crystal & symmetry & case & method & remark & result \\
\hline
hafnon (hafnium orthosilicate) & - & Si(Hf)-Y(Hf) pair & DFT-HSE06 & the host may rearrange around Si_Hf–Y_Hf(+1) & donor level (1+/0) above E_v 0.60 eV; donor level (1+/0) below E_c 6.64 eV \\
SnSrTeO6 & P312 & point defect Li(Sr) & r²SCAN with HSE06 band edges & further charges may be stable & acceptor level (0/1-) above E_v 1.43 eV; acceptor level (0/1-) below E_c 3.17 eV \\
Aurivillius-phase SBT & Cmc2_1 & point defect Sn(Bi) & DD-RSH-CAM & - & transition level (1+/1-) above E_v 3.04 eV; transition level (1+/1-) below E_c 1.50 eV \\
baddeleyite (zirconium oxide) & - & point defect Cl(O) & DFT-HSE06 & - & donor level (1+/0) above E_v 4.86 eV; donor level (1+/0) below E_c 0.35 eV; acceptor level (0/1-) above E_v 5.10 eV; acceptor level (0/1-) below E_c 0.11 eV \\
gallium niobate & C2/m & point defect F(O), site multiplicity 4, Wyckoff letter i, coordinates 0.14, 0, 0.02 & r²SCAN with HSE06 band edges & further charges may be stable & donor level (1+/0) above E_v 4.09 eV; donor level (1+/0) below E_c 1.03 eV \\
Ga3Os & P4_2/mnm & point defect Si(Ga), crystallographic position 8j, x/a = 0.35, y/b = 0.35, z/c = 0.27 & DD-RSH-CAM & - & donor level (1+/0) above E_v 0.93 eV; donor level (1+/0) below E_c 0.01 eV \\
Ga2Y4O9 & P2_1/c & point defect H(i) & r²SCAN with HSE06 band edges & - & transition level (1+/1-) above E_v 3.45 eV; transition level (1+/1-) below E_c 1.89 eV \\
zinc-blende ZnSe & - & point defect F(Se) & DFT-HSE06 & - & transition level (1+/1-) above E_v 2.13 eV; transition level (1+/1-) below E_c 0.28 eV \\
Al4SiO8 & C2/m & point defect O(i) & DFT-HSE06 & - & donor level (1+/0) above E_v 1.11 eV; donor level (1+/0) below E_c 5.52 eV; transition level (0/2-) above E_v 2.45 eV; transition level (0/2-) below E_c 4.18 eV \\
PtNa2H6 & Fm-3m & point defect Pt(Na) & r²SCAN with HSE06 band edges & - & double donor level (2+/1+) above E_v 0.60 eV; double donor level (2+/1+) below E_c 4.00 eV; donor level (1+/0) above E_v 2.30 eV; donor level (1+/0) below E_c 2.30 eV; acceptor level (0/1-) above E_v 3.10 eV; acceptor level (0/1-) below E_c 1.51 eV \\
MgZnTeSe & R3m & Zn vacancy & r²SCAN+rVV10 with HSE06 band edges & further charges may be stable & double acceptor level (1-/2-) above E_v 1.14 eV; double acceptor level (1-/2-) below E_c 1.40 eV \\
In6PtGe2O9 & Fm-3m & point defect Pt(In) & r²SCAN with HSE06 band edges & - & triple acceptor level (2-/3-) above E_v 1.98 eV; triple acceptor level (2-/3-) below E_c 0.56 eV \\